Simulation summary

With r2SCAN, we obtain for Sr/Mo co-substituted Pca2₁ HfO₂ (Sr on 3.12% of cation sites, Mo on 3.12% of cation sites) (zero stress, one Hf₃₀SrMoO₆₄ SQS supercell, coherent switching, oxygen moving across the cation planes, Pbcm pathway) (remark: not checked against measurements) a polarisation switching barrier of 167.8 meV per formula unit, a reaction energy of polarization switching, E_final − E_initial, without dopant rearrangement of 1.9 meV per formula unit and a Ps = ΔP/2 along the c axis of 70.3 μC/cm².

With r2SCAN+rVV10, we obtain for the reaction Si-H + H2S → Si-SH + H2 of one molecule with one Si-H bond in hydrogenated amorphous silicon carbide (SiC:H) with 42% H (modelled as Si40C44H60) (at one 1.51 Å bond picked as typical, with the attacked Si bonded to 1 H and 3 C, and the leaving H to 1 Si, with the molecule beside it, before it reacts) (remark: the glass is a bond-switching model) a Si–H distance for the scissile bond (attacked to departing atom) of 1.51 angstrom, a r(Si_attacked–S_molecule) of 4.94 angstrom, a r(S_mol···H_transferred) of 1.34 angstrom and a r(H···H) between the transferring and leaving atoms of 4.84 angstrom.

With CCSD(T)//ωB97X-D3(BJ), we obtain for the protolytic ligand exchange Al(CH₃CH(CH₃)O)(CH₃)₂ + HBr → Al(CH₃CH(CH₃)O)(CH₃)Br + CH₄ in the gas phase a 298 K reaction enthalpy of -169.2 kJ/mol.

With collision-limit rate theory on r2SCAN-D4//ωB97X-D3(BJ), we obtain for the abstraction reaction Al(CH₃)₂Cl + GeH₃ → Al(CH₃)₂ + GeH₃Cl in the gas phase (remark: no saddle was found, and the real rate may be far lower) a decadic logarithm of an upper limit on the reaction rate constant in cm³ per molecule per second at 100 °C in the high-pressure limit of -24.4, a decadic logarithm of an upper limit on the reaction rate constant in cm³ per molecule per second at 200 °C in the high-pressure limit of -21.2, a decadic logarithm of an upper limit on the reaction rate constant in cm³ per molecule per second at 300 °C in the high-pressure limit of -19.1 and a decadic logarithm of an upper limit on the reaction rate constant in cm³ per molecule per second at 400 °C in the high-pressure limit of -17.7.